Simulation summary

1. one Ne atom on free-standing pristine monolayer 1H-MoS2, in its well within the opening: r2SCAN+rVV10 distance along the surface normal from the sheet mid-plane 0.02 angstrom, Ne Bader charge -0.10 e, nearest-neighbor distance from guest Ne to sheet Mo 2.11 angstrom, enlargement of the opening, measured as the mean in-plane movement of the guest's nearest neighbours away from it 0.27 angstrom, maximum atomic displacement Δr_max within the membrane 0.27 angstrom, total magnetization 0.00 μ_B
2. InP in F-43m, under a constant hydrostatic tension of 2 GPa, in tension along [111], other stresses relaxed, stress and strain counted from the hydrostatic state: HSE06 on r2SCAN geometries (remark: not checked against measurements) ideal tensile strength (ITS) estimate at the critical strain from r2SCAN 10.1 GPa
3. SiH2(NMe2)2 adsorbed on bare Co(0001), coverage 1.19 per nm², intact: vdW-DF2 (remark: the same calculation in r2SCAN+rVV10 missed its lab check; at best metastable, as a reacted form is lower in r2SCAN+rVV10) ΔE_ads (negative means binding) -1.14 eV
4. TiGeSb in P4/nmm, no. 129, r2SCAN structure: LAK + Boltzmann transport with a constant mean free path (remark: not checked against measurements) transverse Lorentz-force magnetoresistance Δρ/ρ (mean over three axes, B × MFP = 100 T nm) 1.1 %, transverse Lorentz-force magnetoresistance Δρ/ρ (mean over three axes, B × MFP = 1000 T nm) 37 %, longitudinal orbital magnetoresistance Δρ/ρ at Bℓ = 100 T nm, averaged over three axes 0.49 %, longitudinal orbital magnetoresistance Δρ/ρ at Bℓ = 1000 T nm, averaged over three axes 14 %
5. amorphous Al2O3 with 7.2 OH per nm², N atom (in C6H19AlN3; bonded to 2 C and Al, and to Al of the surface) of reacted Al(NMe2)3 (turned into C6H19AlN3 (with H from the slab, on Al and O)), coverage 0.90 per nm²: HSE06 ΔSCF on r2SCAN+rVV10 geometries (remark: its lab check passed, but had no case like this; one small patch, and a learned potential made the glass; the surface is metastable, as it has a lower form; other products may be lower) N 1s XPS binding energy referred to the vacuum level of the surface before adsorption and calibrated to a single measured peak 404.21 eV
6. short-circuited Pt(111)/wurtzite AlN(0001)/Pt(111) capacitor, 12 cation planes thick, fcc Pt strained to fit the film, abrupt single-domain model: HSE06 band edges on the r2SCAN+rVV10 line-up (remark: this method missed its lab check; an electrode reconstructed) electron Schottky barrier height with polarization pointing away from the interface 3.57 eV, conduction-band offset from the electrode Fermi level (P toward the interface) 3.51 eV, Φ_p (P pointing away from the interface) 2.09 eV, hole barrier Φ_h at the interface with positive bound polarization charge 2.16 eV
7. beta-Si3N4, point defect Ta_Si, net spin 0 μB at charge +1 and 1 μB at charge 0: DD-r2SCAN (remark: such values missed their lab check) ΔE_rel at q = +1, initial geometry q = 0 0.79 eV, Huang-Rhys parameter for charge state +1, from the relaxed geometry of charge state 0 16, effective vibrational energy ħΩ of the charge +1 state along the +1/0 configuration coordinate 40 meV, ΔE_rel at q = 0, initial geometry q = +1 0.76 eV, Huang-Rhys parameter for charge state 0, from the relaxed geometry of charge state +1 16, effective vibrational energy ħΩ of the charge 0 state along the +1/0 configuration coordinate 39 meV
8. pristine (010) facet of Pnma NiSi (smallest lattice constant b), Cl atom (bonded to Hf) of intact adsorbed HfCl4, coverage 0.89 per nm²: r2SCAN+rVV10 (remark: the thin slab distorts; the surface is metastable, as it has a lower form) internuclear distance of the chlorine-hafnium bond 2.33 angstrom, Δz above the uppermost heavy atom of the adsorbate-free surface 3.4 angstrom
9. pair of neutral Rb and Nb atoms in vacuum, lowest electronic state found, head-on collision, by centre-of-mass energy: scalar-relativistic Hartree-Fock (remark: not checked against measurements) r_min at 1000 eV 0.643 angstrom, r_min at 3000 eV 0.4619 angstrom
10. amorphous InGaZnO4 of low density (5.53 g/cm³), Ga atom (bonded to 4 O; 3.87 Å from the defect) at an O vacancy holding one H (charge +1; as H on metal; the missing O was bonded to 3 Ga and 1 Zn; nearest metals Ga at 2.1 Å, Zn at 2.2 Å, Ga at 2.4 Å, Ga at 2.5 Å and Ga at 3.1 Å): HSE06 on r2SCAN geometries (remark: such values missed their lab check; a learned potential made the glass; the structure isn't a minimum in HSE06) ⁷¹Ga QCC (C_Q) 16.5 MHz
11. gas-phase dissociative ionization e⁻ + ZrCl3(OtBu) → ZrCl3 + OtBu⁺ (rearranged) + 2 e⁻: ωB97M-V//ωB97X-D3(BJ) (remark: not checked against measurements) minimum energy thermochemically required for the reaction at 0 K 10.96 eV
12. one titanium atom on free-standing graphene with a six-atom hole (one ring) whose 6 rim atoms are replaced by nitrogen, where it lands: r2SCAN+rVV10 Bader charge on the Ti atom 1.52 e, minimum Ti–N separation 2.16 angstrom
13. (112) surface of tetragonal (P42/nmc) ZrO2, indexed on the primitive cell, with water at a chemical potential of -1.0 eV from a free molecule's energy at 0 K, lowest termination found: r2SCAN+rVV10 (remark: not checked against measurements) water coverage 5.4 H2O per nm²
14. vanadium incorporated in place of hafnium in a single 1T-HfS2 layer in vacuum: HSE06 hybrid DFT (remark: such values missed their lab check) ε(0/-1) − E_v 0.69 eV, E_c − ε(0/-1) 1.49 eV, Fermi-level position of the 0/-1 charge-state transition, with the vacuum level as zero -6.36 eV, ε(-1/-2) − E_v 2.22 eV, E_c − ε(-1/-2) -0.04 eV, Fermi-level position of the -1/-2 charge-state transition, with the vacuum level as zero -4.83 eV
15. gaseous TeO2F, name: fluorodioxotellurium: ωB97M-V//ωB97X-D3(BJ) adiabatic electron affinity (EA_a) 4.33 eV
16. Ca and Hf co-doped wurtzite GaN (16.7% and 16.7% of cation sites, respectively), (0001) film at -2% biaxial strain, one quasi-random Ga32Ca8Hf8N48 cell: r2SCAN+rVV10 effective coordination number of Ga 3.9, average bond length of Ga 1.949 angstrom, effective coordination number of Ca 4.0, average bond length of Ca 2.269 angstrom, effective coordination number of Hf 4.0, average bond length of Hf 2.037 angstrom